Within HSE06 on r2SCAN geometries, an O atom (neighbours Ga at 1.84 Å (which has 3 O), In at 2.06 Å (5 O), In at 2.11 Å (6 O); 2.64 Å from the defect) at an O vacancy (charge +1; the missing O was bonded to 1 In, 2 Ga and 1 Zn; nearest metals Ga at 1.8 Å, Zn at 2.1 Å, In at 2.3 Å, Ga at 2.3 Å and Ga at 3.4 Å) in amorphous-phase InGaZnO4 (remark: not checked against measurements; a learned potential made the glass; it may ionize in a larger cell; this form is never the stable one in HSE06) is found to have an A_iso(¹⁷O) of -50.0 MHz, a principal value of A(¹⁷O) with the smallest magnitude of -40.9 MHz, a principal value of A(¹⁷O) with the second-largest magnitude of -41.1 MHz and an oxygen-17 principal hyperfine parameter A of largest magnitude of -68.1 MHz.